Calculated properties

| compound | system | theory | result |
|---|---|---|---|
| [AuCl(OH)(H2O)2]⁺ dissolved in water | sq. planar, 2S + 1 = 1 | B3LYP-D4/C-PCM with no outer waters | O-H bond length of the most positive H 0.977 Å; zero-point energy 172.8 kJ/mol; coordination number of Au 4 |
| aqueous species Ru(CH4N2O)(H2O)5³⁺ | octahedral, doublet, ligand bound by 1 carbonyl O; ligand, in any protonation state: urea | B3LYP-D4/C-PCM with no outer waters | O-H bond length of the most positive H 0.975 Å; zero-point energy 511.5 kJ/mol; coordination number of Ru 6 |
| uncharged aqueous species [Co(C2O4)(H2O)4] | octahedral, quartet, ligand bound by 2 carboxyl O; ligand, in any protonation state: oxalate | B3LYP-D4/C-PCM with no outer waters | O-H bond length of the most positive H 0.971 Å; zero-point energy 322.8 kJ/mol; coordination number of Co 6 |
| uncharged aqueous species [Mg(C2H6O7P2)(H2O)4] | octahedral, singlet, ligand bound by 2 phosphoryl O, protonated at alcohol O and phosphoryl O ×2; ligand, in any protonation state: 1-hydroxyethane-1,1-diphosphonate | B3LYP-D4/C-PCM with no outer waters | O-H bond length of the most positive H 0.970 Å; zero-point energy 542.2 kJ/mol; coordination number of Mg 6 |
| [Co(C2H4N4)(H2O)5]²⁺ in aqueous solution | octahedral, quartet, ligand bound by 1 ring N, protonated at ring N; ligand, in any protonation state: 3-amino-1,2,4-triazole | B3LYP-D4/C-PCM with no outer waters | O-H bond length of the most positive H 0.971 Å; zero-point energy 528.4 kJ/mol; coordination number of Co 6 |
| uncharged aqueous species [Ge(C2H4NO2)(OH)3(H2O)] | distorted octahedral, singlet, ligand bound by 1 amine N and 1 carboxyl O; ligand, in any protonation state: glycinate | B3LYP-D4/C-PCM with no outer waters | O-H bond length of the most positive H 0.972 Å; zero-point energy 359.1 kJ/mol; coordination number of Ge 6 |
| aqueous [Cr(C2H6O7P2)(H2O)4]⁺ | octahedral, quartet, ligand bound by 2 phosphoryl O, protonated at alcohol O and phosphoryl O ×2; ligand, in any protonation state: 1-hydroxyethane-1,1-diphosphonate | B3LYP-D4/C-PCM with no outer waters | O-H bond length of the most positive H 0.973 Å; zero-point energy 553.2 kJ/mol; coordination number of Cr 6 |
| uncharged aqueous species [Ta(C4H4O5)(OH)3(H2O)] | distorted octahedral, singlet, ligand bound by 1 alcohol O and 1 carboxyl O, protonated at carboxyl O; ligand, in any protonation state: L-malate | B3LYP-D4/C-PCM with no outer waters | O-H bond length of the most positive H 0.972 Å; zero-point energy 395.6 kJ/mol; coordination number of Ta 6 |